When an O vacancy with 2 N in place of 2 O beside it near the interface of amorphous HfO2 on amorphous In2O3 (5.4 Å into the amorphous HfO2 from interface 1) is calculated with HISS (remark: one site in one model; involves a charge at which two N have bonded as N2 or its anion; the defect moves or rebonds away from this site; includes a wider rearrangement of the stack; an unsure charge correction; the same calculation in HSE06 missed its lab check), the E(+6/+4) − E<sub>V</sub>, with E<sub>V</sub> of amorphous In<sub>2</sub>O<sub>3</sub> is 2.65 eV.